First-principles data

r2SCAN+rVV10 run on CrGa2ScSe6 (space group Pmn21) finished: volume = 25 Å³/atom
r2SCAN+rVV10 run on Cd4SiAs2Te3 (space group C2) finished: volume = 30 Å³/atom
r2SCAN+rVV10 run on ullmannite-type IrSbSe (space group P213) finished: volume = 20 Å³/atom
r2SCAN+rVV10 run on MnTc4V3 (space group Im-3m) finished: volume = 13 Å³/atom